Computed values

compound, space group, method, remark, average volume per atom [Å3/atom]
tetragonal ZrTaSi, #139, DFT (r2SCAN), -, 17.6
orthorhombic AuCuSb4, #43, SevenNet-0 (machine-learned potential), doubtful: it relaxed to a cell whose proportions differ from the given one's by over 8%, 24.9